We ran one-shot HSE06 on r2SCAN+rVV10 orbitals and geometries on a t-ZrO2 (100) slab in vacuum (P42/nmc, 8 cation layers) (1 O removed from each face of the 37 Å² slab cell with 2 F added for each one, indexed using cell edges of 3.6, 3.6 and 5.2 Å) (remark: not checked against measurements; it may have no barrier to the lower form; rough, as the bare film leaves this phase; only metastable) and found that its total-energy change per oxygen atom of the bare film replaced by 2 F, with uptake of HF and release of H2O (exothermic if negative) is -2.159 eV.
When a free-standing (001) film of 6 cation layers cut from polar orthorhombic (Pca21) HfO2 (polar axis c, with 1 × (F⁻ added on the positive face and H⁺ added on the negative face) per 26 Å² cell) is calculated with LDA on r2SCAN+rVV10 geometries (remark: not checked against measurements; rough, as the bare film leaves this phase), the total-energy change per pair of compensating surface charges, relative to the bare film, with HF consumed (negative if favored) is -1.580 eV.
We ran r2SCAN on r2SCAN+rVV10 geometries on a free-standing (001) slab of polar orthorhombic (Pca21) Hf0.5Zr0.5O2 with 6 cation layers (1 × (F⁻ adsorbate on the positive side, substitutional F at an O site on the negative side) per 26 Å² cell, Hf and Zr occupying alternate planes, polar along c) (remark: not checked against measurements; rough, as the bare film leaves this phase) and found that its E(modified film + released H2O) − E(bare film + consumed HF), per pair of charges added to the faces is -1.773 eV.